{"compound": "orthorhombic Al₂Cu₃Mn", "space_group": "Cmmm", "system": "at 8 GPa", "method": "DFT (PBEsol)", "density of states within about 0.2 eV of the Fermi level [states/eV per atom]": 0.557, "spin polarisation near the Fermi level [%]": -40.55, "largest spin moment on one atom [μB]": 2.604}
{"compound": "Hf2Ni3CuGa2", "space_group": "P3m1", "method": "TASK", "density of states within about 0.2 eV of the Fermi level [states/eV per atom]": 0.320}
{"compound": "tetragonal AgCuHg₅", "space_group": "I4mm", "method": "HSE06 hybrid DFT", "density of states within about 0.2 eV of the Fermi level [states/eV per atom]": 0.264}
{"compound": "rhombohedral CGe₆Si₃", "space_group": "R3m", "system": "+2.4% biaxial strain in the (0001) plane", "method": "AM05", "density of states within about 0.2 eV of the Fermi level [states/eV per atom]": 0.066}
{"compound": "WTi2O6", "space_group": "C2", "method": "MN15-L", "density of states within about 0.2 eV of the Fermi level [states/eV per atom]": 0.172, "spin polarisation near the Fermi level [%]": 94.48, "largest spin moment on one atom [μB]": 1.015}
{"compound": "orthorhombic GeSn", "space_group": "Amm2", "system": "-1% uniaxial strain along [100]", "method": "DFT-LDA", "density of states within about 0.2 eV of the Fermi level [states/eV per atom]": 0.374, "uniaxial stress, positive in tension [GPa]": -1.103}
{"compound": "trigonal Al₂GeLa₂Pb₃", "space_group": "P3m1", "system": "+1.6% uniaxial strain along [11-20]", "method": "DFT-LDA", "density of states within about 0.2 eV of the Fermi level [states/eV per atom]": 0.551}
{"compound": "La4O3", "space_group": "I4/mmm", "system": "+0.5% biaxial strain in the (001) plane", "method": "AM05", "density of states within about 0.2 eV of the Fermi level [states/eV per atom]": 0.697}
{"compound": "cubic MgNV₃", "space_group": "Pm-3m", "method": "MS0", "density of states within about 0.2 eV of the Fermi level [states/eV per atom]": 0.784, "spin polarisation near the Fermi level [%]": 10.60, "largest spin moment on one atom [μB]": 0.918}
{"compound": "trigonal Mo₅N₃W", "space_group": "P3m1", "system": "+2% biaxial strain in the (0001) plane", "method": "r2SCAN+SOC", "density of states within about 0.2 eV of the Fermi level [states/eV per atom]": 0.576, "energy relative to the unstrained cell [meV/atom]": 16.32, "mean in-plane stress, positive in tension [GPa]": 10.29}
{"compound": "monoclinic HfSe₂Te₂Zr", "space_group": "C2/m", "method": "optB88-vdW", "density of states within about 0.2 eV of the Fermi level [states/eV per atom]": 0.143}
{"compound": "tetragonal Co₄NiRuTi₄", "space_group": "P4/mmm", "system": "-0.75% biaxial strain in the (001) plane", "method": "DFT (PBEsol)", "density of states within about 0.2 eV of the Fermi level [states/eV per atom]": 0.987, "energy relative to the unstrained cell [meV/atom]": 2.140, "mean in-plane stress, positive in tension [GPa]": -3.095}
{"compound": "trigonal Ba₂Cu₃NiSi₂", "space_group": "P3m1", "method": "HSE06 hybrid DFT", "density of states within about 0.2 eV of the Fermi level [states/eV per atom]": 0.288, "shear modulus (Hill average) [GPa]": 27.66, "Young's modulus (Hill average) [GPa]": 72.36, "elastic constant C11 [GPa]": 146.6, "elastic constant C12 [GPa]": 50.95, "elastic constant C13 [GPa]": 18.06}
{"compound": "trigonal BCuTi", "space_group": "P-3m1", "system": "-3% biaxial strain in the (0001) plane", "method": "DFT-LDA", "remark": "doubtful: the average over energy may be far from the value at the Fermi level itself, and can even change the other way", "density of states within about 0.2 eV of the Fermi level [states/eV per atom]": 0.543}
{"compound": "monoclinic AuRuSr₂Zn₆", "space_group": "C2/m", "method": "r2SCAN+SOC", "density of states within about 0.2 eV of the Fermi level [states/eV per atom]": 0.337}
{"compound": "tetragonal As₂Cu₂Sn", "space_group": "I-42d", "method": "HSE06 hybrid DFT", "density of states within about 0.2 eV of the Fermi level [states/eV per atom]": 0.044}
{"compound": "hexagonal MgNiZr", "space_group": "P-62m", "method": "r2SCAN meta-GGA", "density of states within about 0.2 eV of the Fermi level [states/eV per atom]": 0.806, "shear modulus (Hill average) [GPa]": 31.02, "Young's modulus (Hill average) [GPa]": 84.86, "elastic constant C11 [GPa]": 137.9, "elastic constant C12 [GPa]": 91.71, "elastic constant C13 [GPa]": 94.16}
{"compound": "tetragonal Hf₅Te₄", "space_group": "I4/m", "system": "+3% shear strain between [001] and [100]", "method": "DFT-LDA", "density of states within about 0.2 eV of the Fermi level [states/eV per atom]": 0.559}
{"compound": "tetragonal AlTa₂V₃", "space_group": "P4/mmm", "method": "optB88-vdW", "density of states within about 0.2 eV of the Fermi level [states/eV per atom]": 0.985}
{"compound": "CuO", "space_group": "P42/mmc", "system": "+2.25% biaxial strain in the (110) plane, other dimensions held", "method": "r2SCAN-L", "density of states within about 0.2 eV of the Fermi level [states/eV per atom]": 0.570, "mean Fermi velocity [10⁵ m/s]": 2.885, "energy relative to the unstrained cell [meV/atom]": 12.27, "mean in-plane stress, positive in tension [GPa]": 8.149}
{"compound": "rhombohedral CoLa₂MgO₆", "space_group": "R-3", "system": "+0.8% uniaxial strain along [0001]", "method": "PBEsol+SOC", "density of states within about 0.2 eV of the Fermi level [states/eV per atom]": 0.558, "largest spin moment on one atom [μB]": 0.746, "largest orbital moment on one atom, in size [μB]": 0.075}
{"compound": "tetragonal AgIn", "space_group": "P4mm", "system": "started as P4mm", "method": "PBEsol+D3(BJ)", "remark": "doubtful", "density of states within about 0.2 eV of the Fermi level [states/eV per atom]": 0.386}
{"compound": "rhombohedral BiInS₂", "space_group": "R-3m", "system": "+2.4% biaxial strain in the (0001) plane", "method": "DFT (PBEsol)", "density of states within about 0.2 eV of the Fermi level [states/eV per atom]": 0.150, "energy relative to the unstrained cell [meV/atom]": 9.168, "mean in-plane stress, positive in tension [GPa]": 2.522}
{"compound": "Hf2Pd2SiGe3", "space_group": "Amm2", "method": "HSE12s+SOC", "density of states within about 0.2 eV of the Fermi level [states/eV per atom]": 0.236}
{"compound": "orthorhombic BN₂Sc", "space_group": "Pmma", "system": "on the lattice of AlBN2", "method": "DFT-LDA", "density of states within about 0.2 eV of the Fermi level [states/eV per atom]": 0.176}
{"compound": "rhombohedral Pt₂Se₃", "space_group": "R-3m", "method": "TM", "density of states within about 0.2 eV of the Fermi level [states/eV per atom]": 0.507}
{"compound": "hexagonal As₂SiZr₆", "space_group": "P-62m", "system": "on the lattice of Zr6SiSb2", "method": "r2SCAN+D3(BJ)+SOC", "density of states within about 0.2 eV of the Fermi level [states/eV per atom]": 0.363}
{"compound": "hexagonal MoS₄Ta", "space_group": "P-6m2", "system": "-0.5% uniaxial strain along [0001]", "method": "DFT-LDA", "density of states within about 0.2 eV of the Fermi level [states/eV per atom]": 0.408, "energy relative to the unstrained cell [meV/atom]": 0.115, "uniaxial stress, positive in tension [GPa]": -0.434}
{"compound": "antiperovskite Sc3InN", "space_group": "Pm-3m", "method": "AM05", "density of states within about 0.2 eV of the Fermi level [states/eV per atom]": 0.487}
{"compound": "Zr3Te2", "space_group": "I4/mmm", "method": "DFT (PBEsol)", "density of states within about 0.2 eV of the Fermi level [states/eV per atom]": 0.601}
{"compound": "cubic Ru (ruthenium metal)", "space_group": "Fm-3m", "method": "DFT-LDA", "density of states within about 0.2 eV of the Fermi level [states/eV per atom]": 1.024, "mean Fermi velocity [10⁵ m/s]": 7.111}
{"compound": "monoclinic Co₂FeRuY₄", "space_group": "Pm", "method": "DFT (PBEsol)", "density of states within about 0.2 eV of the Fermi level [states/eV per atom]": 0.977, "spin polarisation near the Fermi level [%]": -32.35, "largest spin moment on one atom [μB]": 1.284}